crystal	symmetry	case	functional	result	lab value
MnSc2Se2S2	Cm	-	HSE06 with independent particles	ion-clamped IPA dielectric constant computed on HSE06 bands 6.92; absorption coefficient α at λ = 248 nm from the HSE06 band structure 66.96 per μm	-
kesterite Cu2ZnGeS4	I-4	-	HSE06 with independent particles	ion-clamped IPA dielectric constant computed on HSE06 bands 6.21; absorption coefficient α at λ = 193 nm from the HSE06 band structure 85.17 per μm	Cu2ZnGeS4 (phase not stated): electronic permittivity = 6.3 (Sellmeier extrapolation to infinite wavelength, spectroscopic ellipsometry)
CsSi₈H	P2₁/m	-	HSE06 with independent particles	ion-clamped IPA dielectric constant computed on HSE06 bands 9.28; absorption coefficient α at λ = 193 nm from the HSE06 band structure 168.17 per μm	-
ZnAl₂Te₄	P4̄2c	-	HSE06 with independent particles	ion-clamped IPA dielectric constant computed on HSE06 bands 6.93; absorption coefficient α at λ = 193 nm from the HSE06 band structure 154.88 per μm	-
Bi₈TiF₆	P4/nmm	-	HSE06 with independent particles	ion-clamped IPA dielectric constant computed on HSE06 bands 11.46; absorption coefficient α at λ = 193 nm from the HSE06 band structure 109.06 per μm	-
VTcTe	F-43m	wavelength: 589	HSE06 with independent particles	ion-clamped IPA dielectric constant computed on HSE06 bands 21.34	-
CsKrF3	Cmmm	wavelength: 193	HSE06 with independent particles	ion-clamped IPA dielectric constant computed on HSE06 bands 2.61	-